Calculated properties

r2SCAN run on PbLa2HfO6 (P21/c) (remark: doubtful) finished: hole conductivity effective mass (directional harmonic mean) = 0.948 m_e
WC run on Al1 Pt6 Zn1 (P4/mmm) finished: calculated band gap = 0.0 eV